Calculated properties

Crystal & Space group & Case & Theory & Remark & Surface energy [J/m²] \\
\hline
tetragonal GaIn$_4$Ti$_5$(110) surface & No. 123 & film 8.3 angstroms in thickness & HSE06 & doubtful: it includes the strain energy of another functional's geometry & 1.50 \\
Hf3Co2Au3 & P-62m & (10-10) surface, 6.0 Å film & HSE06 & doubtful: it includes the strain energy of another functional's geometry & 2.40 \\